Computed values

Crystal; Symmetry; Case; Functional; Remark; Result; measured
MgIr2O6; P42/mnm; (001) surface, 4.6 Å film; PBEsol; -; workfunction 5.3 eV; -
ThCr2Si2-type BaRh2As2; I4/mmm; -; r2SCAN; -; density of electronic states g(E) within roughly 0.4 eV on either side of the Fermi level 0.668 states/eV per atom; -
Cd4Hg3S6Se; R3m; neutral Hg vacancy (next to 1 S and 3 Se), 42-atom cell, from the pure elements; r2SCAN+D3(BJ)-ATM; -; E_form 2.3 eV; -
tetragonal SnAu; P4/mmm, #123; (110) facet, 14.6 Å thick; r2SCAN; -; density of electronic states g(E) within roughly 0.2 eV on either side of the Fermi level 0.398 states/eV per atom; -
orthorhombic Na2Co2CaBa3N2; Fmmm, #69; -; HSE06; doubtful: the cell and its end members may not have kept one structure; mixing enthalpy with respect to P4/mmm Ba2CoNaN and P4/mmm Ca2CoNaN 31.14 meV/atom; -
tetragonal Co2CaSb2; I4/mmm, #139; (100) facet, 8.5 Å thick; HSE06; -; calculated VBM–CBM gap 0.0 eV; -
ZrNi4Ga; F-43m; Cd substituting for Ga, 1 in 4; PBEsol; -; density of electronic states g(E) within roughly 0.4 eV on either side of the Fermi level 0.798 states/eV per atom; -
orthorhombic Ga5InP4As2; C222, #21; S on the As site (SAs), 1 of 4 replaced; HSE06; -; "calculated largest gap near EF 1.544 eV; calculated energy of the lowest unoccupied state relative to the highest occupied state 0.000 eV"; -
rhombohedral GaTi2C; R-3m, #166; -; BEEF-vdW; -; density of electronic states g(E) within roughly 0.4 eV on either side of the Fermi level 0.418 states/eV per atom; -
hexagonal Al3Ti4; P6_3/m, #176; (0001) facet, 11.2 Å thick; LDA; -; workfunction 4.5 eV; -
rhombohedral LaBaNO; R3m, #160; (11-20) facet, 5.7 Å thick; PBEsol; -; calculated VBM–CBM gap 0.7 eV; -
matlockite-type BaFBr; P4/nmm, #129; -; r2SCAN; -; "lattice parameter a 4.523 Å; c 7.455 Å"; a = 4.508, c = 7.441 Å (PbFCl type, single crystal, X-ray diffraction)